[HSE06+BSE] C3H9ClSi (No. 11), pressure: 0.5 GPa: exciton binding energy (lowest direct state) = 1.537 eV, lowest optically allowed excitonic transition energy = 6.295 eV, refractive index n at 589 nm with electron-hole interaction = 1.697
[r²SCAN] Ni3Au4 (No. 139), AFM stacking of FM (100) layers (remark: doubtful: it includes the strain energy of another functional's geometry): ΔE relative to the ferromagnetic (FM) start = 37.98 meV per Ni atom
[r²SCAN] PbAgTeF (No. 129): formation energy from the elements = -1.1 eV atom⁻¹
[HSE] KInBr3 (No. 146), constrained to the KInCl3 lattice: CBM effective mass = 0.41 m0
[HSE] ordered Rb0.5K0.5ScS2 (No. 187): theoretical minimum direct energy gap = 3.724 eV
[SevenNet-0 (machine-learned potential)] chromium(III) telluride (Cr2Te3) (No. 148): lowest zone-center optical phonon frequency (negative if imaginary) = 66.73 1/cm
[SevenNet-0 (machine-learned potential)] Sr4Al5Sn (No. 38): bulk modulus K = 32 GPa
[BEEF-vdW] BaNiPb3 (I4mm): formation energy from the elements = -0.3 eV atom⁻¹
[r2SCAN+rVV10] CoPtNi6Si8 (No. 6), (001) biaxial strain, ε = -3%: theoretical band gap = 0.0 eV
[rev-vdW-DF2] Ti2SnSSe5 (Cm): formation energy from the elements = -0.9 eV atom⁻¹
[r²SCAN] Lu (P63/mmc), +1.5% uniaxial strain along [11-20], other dimensions held: mean nearest-neighbour distance = 3.403 angstrom, shortest Lu nearest-neighbour distance = 3.403 angstrom, distance from Lu to its farthest first-shell neighbor = 3.557 angstrom
[rev-vdW-DF2] H2Ca2O3 (No. 164), +0.8% uniaxial deformation along [11-20]: volume per atom = 12 Å³ per atom